Computed values

Q: What does HSE06 give for Fe on the La site in hexagonal La2O3 (charge +1, spin 3, about Cs symmetry, nucleus: La with 7 O at 2.33 to 2.71 Å, 3.38 Å from the atom with the most spin)?
A: The net spin on the atom (in its Voronoi cell) is 0.000 electrons, the net p spin on the atom (in its PAW sphere) is 0.001 electrons and the net d spin on the atom (in its PAW sphere) is -0.002 electrons.

Q: What does r2SCAN on HSE06 geometries give for the complex formed by C on the O site and Sc on the Zr site in monoclinic ZrO2 (space group P2_1/c) (charge 0, spin 1/2, on the O site with 3 Zr at a mean 2.09 Å, about C1 symmetry, nucleus: C with 1 O at 1.41 Å, 3 Zr at 2.22 to 2.81 Å and 1 Sc at 2.30 Å, part of the defect and with the most spin) (remark: this charge is never the stable one)?
A: The net spin on the atom (in its Voronoi cell) is 0.631 electrons.

Q: What does DD-PBE0 on HSE06 geometries give for Hf on Y's site next to interstitial O in cubic Y2O3 (space group Ia-3) (charge 0, spin 1/2, on the Y site with 6 O at a mean 2.28 Å, about C1 symmetry, nucleus: Y with 6 O at 2.25 to 2.30 Å, 4.15 Å from the atom with the most spin) (remark: this charge is never the stable one)?
A: The net spin on the atom (in its Voronoi cell) is 0.004 electrons.

Q: What does PBEsol on HSE06 geometries give for Ta on Hf's site next to interstitial H in HfO2 (space group Pca21) (charge -1, spin 1/2, about C1 symmetry, nucleus: Ta with 1 H at 1.82 Å and 7 O at 2.02 to 2.73 Å, part of the defect and with the most spin) (remark: the electron may be partly the host's own)?
A: The net spin on the atom (in its Voronoi cell) is 0.574 electrons.

Task: estimate the r2SCAN on HSE06 geometries result for Ag on Si's site in 3C-SiC (space group F-43m) (3C polytype, charge -2, spin 1/2, about C3v symmetry, nucleus: C with 3 Si at 1.83 to 1.84 Å and 1 Ag at 2.16 Å, with the most spin).
Answer: net spin on the atom (in its Voronoi cell) 0.393 electrons

Q: What does PBEsol on HSE06 geometries give for Ta on Hf's site in HfZrO4 (space group Pc) (polar orthorhombic phase, Hf and Zr in alternate (001) planes, charge -2, spin 1/2, about C1 symmetry, nucleus: Ta with 6 O at 2.06 to 2.36 Å, part of the defect and with the most spin) (remark: this charge is never the stable one)?
A: The net spin on the atom (in its Voronoi cell) is 0.495 electrons.

Q: What does PBEsol on HSE06 geometries give for Mn on the Si site in zinc-blende Si0.5Ge0.5 (space group F-43m) (an ordered alloy, charge -1, spin 2, about Cs symmetry, nucleus: Ge with 3 Si at 2.37 to 2.39 Å and 1 Mn at 2.52 Å, 2.52 Å from the atom with the most spin) (remark: may be spin-contaminated)?
A: The net spin on the atom (in its Voronoi cell) is -0.080 electrons.

Task: estimate the r2SCAN on HSE06 geometries result for Pt on Si's site next to Se on Si's site in diamond cubic Si (space group Fd-3m) (charge +1, spin 1/2, about C1 symmetry, nucleus: Si with 4 Si at 2.35 to 2.36 Å, 5.93 Å from the atom with the most spin) (remark: sensitive to the k-mesh).
Answer: net spin on the atom (in its Voronoi cell) 0.036 electrons